Simulation summary

| formula | space group | functional | remark | result |
|---|---|---|---|---|
| AlInS3 | Cmc21 | r2SCAN+rVV10 | - | stiffness coefficient c44 4.8 GPa; stiffness coefficient c55 31.2 GPa; stiffness coefficient c66 14.8 GPa |
| ordered Sr0.5Ca0.5Mg3 | Amm2 | DFT-r2SCAN | elastically unstable | stiffness coefficient c11 62.4 GPa; stiffness coefficient c12 21.6 GPa; stiffness coefficient c13 12.3 GPa; stiffness coefficient c22 31.4 GPa; stiffness coefficient c23 26.8 GPa; stiffness coefficient c33 41.3 GPa |
| FeCsS2 | Immm | r2SCAN+rVV10 | elastically unstable | stiffness coefficient c44 -1.9 GPa; stiffness coefficient c55 9.7 GPa; stiffness coefficient c66 5.5 GPa |
| Ag6BaP2 | P4/mmm | DFT-r2SCAN | - | stiffness coefficient c11 109 GPa; stiffness coefficient c12 16.1 GPa; stiffness coefficient c13 52.6 GPa; stiffness coefficient c33 75.2 GPa; stiffness coefficient c44 26.7 GPa; stiffness coefficient c66 15.7 GPa |